Calculated properties

Within a hydrogen-like model (on r2SCAN+rVV10's band mass), Cd substituting for In in cubic ordered InSb0.75As0.25 (P-43m, no. 215) (remark: a hydrogen-like estimate) is found to have a deepest defect level measured from the nearest band edge of 0.02 eV and a Cd acceptor level above the valence band maximum of 0.02 eV.
Within r2SCAN+rVV10, against HSE06's band edges, Sn substituting for In in tetragonal Ga2InAg3Se6 (I-4, no. 82) is found to have a deepest defect level measured from the nearest band edge of 0.09 eV and a depth of the impurity donor level below the bottom of the conduction band of 0.09 eV.
Antisite Cu on the Ga sublattice in orthorhombic GaCuSeS (I2_12_12_1, no. 24) was studied in r2SCAN, against HSE06's band edges, where its deepest defect level measured from the nearest band edge equals 0.68 eV.
Within a hydrogen-like model (on r2SCAN's band mass), an interstitial P atom in monteponite (cadmium(II) oxide) (remark: a hydrogen-like estimate) is found to have a deepest defect level measured from the nearest band edge of 0.17 eV.
An interstitial Ga atom in monoclinic Bi2Se3 (bismuth triselenide) (C2/m, no. 12) was studied in r2SCAN+rVV10, against HSE06's band edges, where its deepest defect level measured from the nearest band edge equals 0.20 eV.
Within r2SCAN+rVV10, against HSE06's band edges, Ge substituting for As in orthorhombic Sb3AsS6 (Pmc2_1, no. 26) is found to have a deepest defect level measured from the nearest band edge of 0.67 eV, a defect donor level below the conduction band edge of 0.77 eV, an EA − EV of 0.67 eV, a classical capture barrier of 0.01 eV and an acceptor PL peak energy of 0.16 eV.
Within r2SCAN, against HSE06's band edges, interstitial Zn in Ca5Ga6O14 (Cmc21) is found to have a deepest defect level measured from the nearest band edge of 1.32 eV.
P substituting for S in trigonal MoSeS (molybdenum sulfoselenide) (P-3m1, no. 164) was studied in r2SCAN+rVV10, against HSE06's band edges, where its deepest defect level measured from the nearest band edge equals 0.16 eV, its EA − EV equals 0.16 eV, its classical capture barrier equals 4.56 eV and its acceptor PL peak energy equals 1.08 eV.
Within r2SCAN, against HSE06's band edges, Sb substituting for Te in monoclinic Te2O5 (tellurium pentoxide) (P2_1, no. 4) is found to have a deepest defect level measured from the nearest band edge of 0.87 eV, an EA − EV of 0.87 eV, a classical capture barrier of 0.21 eV and an acceptor PL peak energy of 1.02 eV.
As substituting for Se in orthorhombic Ag2SiSe3 (Cmc2_1, no. 36) was studied in r2SCAN+rVV10, against HSE06's band edges, where its deepest defect level measured from the nearest band edge equals 0.63 eV, its EA − EV equals 0.63 eV, its classical capture barrier equals 1.19 eV and its acceptor PL peak energy equals 0.74 eV.
Mg substituting for Ga in defect chalcopyrite zinc selenogallate (I-4, no. 82) was studied in r2SCAN+rVV10, against HSE06's band edges, where its deepest defect level measured from the nearest band edge equals 0.51 eV, its EA − EV equals 0.51 eV, its classical capture barrier equals 1.41 eV and its acceptor PL peak energy equals 1.60 eV.
An interstitial H atom in monoclinic In2Ag2Se3S (C2, no. 5) was studied in a hydrogen-like model (on r2SCAN+rVV10's band mass) (remark: a hydrogen-like estimate), where its deepest defect level measured from the nearest band edge equals 0.01 eV and its defect donor level below the conduction band edge equals 0.01 eV.
Within r2SCAN, against HSE06's band edges, Ge substituting for Mo in orthorhombic MoCu2O4 (Fddd, no. 70) is found to have a deepest defect level measured from the nearest band edge of 1.09 eV.
Ge substituting for As in alacranite (As8S9) was studied in r2SCAN+rVV10, against HSE06's band edges, where its deepest defect level measured from the nearest band edge equals 0.89 eV, its defect donor level below the conduction band edge equals 2.06 eV, its EA − EV equals 0.89 eV, its classical capture barrier equals 0.58 eV and its acceptor PL peak energy equals 1.04 eV.
Within r2SCAN, against HSE06's band edges, Sb substituting for Te in monoclinic ZnCu2SiTe2S2 (C2, no. 5) is found to have a deepest defect level measured from the nearest band edge of 0.24 eV, an EA − EV of 0.24 eV, a classical capture barrier of 4.68 eV and an acceptor PL peak energy of 1.43 eV.
Within r2SCAN, against HSE06's band edges, interstitial Ni in cubic SrTiO3 (Pm-3m) is found to have a deepest defect level measured from the nearest band edge of 0.89 eV.